Simulation summary

B2 FeSi, Sn on the Fe site, 1/16 substitution | PBEsol | near-Fermi-level density of states (DOS, window half-width ≈ 0.4 eV): 0.649 states/eV per atom | DOS spin polarization near E_F: 12.18 % | total magnetic moment per cell: 1.214 μB | maximum site-projected spin moment: 0.305 μB
Zr3NiSi3 (C2/m, no. 12), Ge on the Si site (next to 1 Ni, 1 Si and 7 Zr), 16.7% Ge doping | vdW-DF-cx | near-Fermi-level density of states (DOS, window half-width ≈ 0.4 eV): 0.506 states/eV per atom
In4Ga2N5As (P1, no. 1), neutral Ga antisite on the In site (site 1 of 4), periodic cell with 24 atoms | HSE06 | near-Fermi-level density of states (DOS, window half-width ≈ 0.4 eV): 0.058 states/eV per atom
Hf2ZrTi3Sn3 (Amm2) | MS-B86bl | near-Fermi-level density of states (DOS, window half-width ≈ 0.4 eV): 0.693 states/eV per atom | energy of mixing ΔE_mix (reference states: ZrTiSn and HfTiSn, both in space group P-62m): 0.636 meV/atom
TiNbAl2 (P4/mmm, no. 123), Ta on the Nb site, 1/8 substitution | r2SCAN+SOC | near-Fermi-level density of states (DOS, window half-width ≈ 0.4 eV): 0.562 states/eV per atom
Ca2MgZn3 (P63/mmc), neutral Zn-on-Ca antisite, 36-atom cell | r2SCAN | near-Fermi-level density of states (DOS, window half-width ≈ 0.4 eV): 0.491 states/eV per atom
PdAuO2 (P63/mmc, no. 194) | rev-vdW-DF2 | near-Fermi-level density of states (DOS, window half-width ≈ 0.4 eV): 0.575 states/eV per atom
Ti5Sn4 (P63/mcm), neutral Ti vacancy (7-fold site), 36-atom cell | HISS | near-Fermi-level density of states (DOS, window half-width ≈ 0.4 eV): 0.540 states/eV per atom
RuB2 (Pmmn, no. 59), C on the B site, 1/16 substitution | rev-vdW-DF2 | near-Fermi-level density of states (DOS, window half-width ≈ 0.4 eV): 0.273 states/eV per atom
TiNiSb (F-43m), Bi substituting for Sb, 1 in 8 | HSE06 | near-Fermi-level density of states (DOS, window half-width ≈ 0.4 eV): 0.636 states/eV per atom
ordered PtSe1.2Te0.8 (P-3m1, no. 164), Nb on the Pt site (next to 3 Se and 3 Te), 1/20 substitution | TM | near-Fermi-level density of states (DOS, window half-width ≈ 0.4 eV): 0.377 states/eV per atom
Ti3Ru2Cu (P4/mmm), Au substituting for Cu, 1 in 4 | PBEsol | near-Fermi-level density of states (DOS, window half-width ≈ 0.4 eV): 0.667 states/eV per atom